Task: estimate the MACE-MPA-0 (machine-learned potential) result for Nb$_4$W$_3$ (space group R$\bar{3}$m, #166).
Answer: volume 17.2 Å³ per atom

Task: estimate the r2SCAN meta-GGA result for Y$_2$Ni$_2$Al$_3$Ga (space group Cm, #8).
Answer: density 5.266 g/cm³, mean distance to the nearest neighbour 2.543 Å, lattice constant a 10.30 Å, lattice constant b 4.022 Å, lattice constant c 6.789 Å and β of the conventional cell 90.17 °

Q: What does HSE06 hybrid DFT give for the point defect $\mathrm{V_{Y}}^{0}$ (site 3 of 3) in Y$_6$ScGaN$_8$ (space group R$\bar{3}$m, #166) (simulation box of 48 atoms) (remark: doubtful: the moment doesn't fit the electron count, so bands are partly filled on this k-mesh)?
A: The theoretical widest gap near the Fermi level is 1.370 eV, the theoretical gap between filled and empty levels is 0.000 eV, the net spin moment of the cell is 2.5 μB and the largest spin moment on one atom is 0.479 μB.

Task: estimate the GGA-PBEsol result for the point defect $\mathrm{V_{W}}^{0}$ (site 3 of 3) in TaW$_7$ (space group R$\bar{3}$m, #166) (W-rich case, periodic cell with 32 atoms).
Answer: defect formation energy 4.33 eV

Q: What does HISS give for the point defect $\mathrm{Co_{Zr}}^{0}$ (14-fold site) in Zr$_6$CoSn$_2$ (space group P$\bar{6}$2m, #189) (simulation box of 27 atoms)?
A: The spin polarisation near the Fermi level is 7.96 %, the net spin moment of the cell is 4.396 μB and the largest spin moment on one atom is 2.039 μB.

Task: estimate the r2SCAN meta-GGA result for the (11-20) surface of Ba4Rh2AuZn (space group P-6m2) (6.8 Å film).
Answer: theoretical band gap 0.00 eV

Q: What does BLYP give for P substituting for Se in SrLaAsSe (space group R3m) (1 in 7) (remark: doubtful: it includes the strain energy of another functional's geometry)?
A: The substitution energy is 2.47 eV.

Task: estimate the MS1 result for the point defect $\mathrm{V_{Ni}}^{0}$ (next to 4 Fe, 4 Ni, 2 Pd and 2 Pt) in Fe$_3$Pt$_4$PdNi$_4$ (space group Pm, #6) (simulation box of 24 atoms).
Answer: density of states within about 0.4 eV of the Fermi level 0.623 states/eV per atom, spin polarisation near the Fermi level -42.44 %, net spin moment of the cell 29.43 μB and largest spin moment on one atom 3.326 μB

Q: What does HSE06 hybrid DFT give for a (101)-oriented Y$_5$PdCu$_4$ surface (space group P4/mmm, #123) (10.1 Å slab)?
A: The work function is 3.42 eV.

Task: estimate the vdW-DF2 result for the point defect $\mathrm{Li_{i}}^{0}$ in Cu$_2$MnSiSe$_4$ (space group I$\bar{4}$2m, #121) (32-atom supercell, elemental reference states) (remark: doubtful: it includes the strain energy of another functional's geometry).
Answer: defect formation energy -0.32 eV

Task: estimate the DFT-LDA result for Pt$_6$AgIn (space group P4/mmm, #123).
Answer: density of states within about 0.4 eV of the Fermi level 0.836 states/eV per atom

Task: estimate the r2SCAN meta-GGA result for the point defect $\mathrm{As_{P}}$ (site 4 of 4) in Ge$_4$RuP$_4$ (space group P1, #1) (1 out of 16).
Answer: theoretical widest gap near the Fermi level 1.246 eV and theoretical gap between filled and empty levels 1.246 eV